{"formula": "cerium platinum rhodium boride (Ce2Pt5RhB2)", "sg": "I4/mmm, no. 139", "xc": "SevenNet-0 (machine-learned potential)", "highest zone-center phonon frequency of the computed cell [1/cm]": 480.5}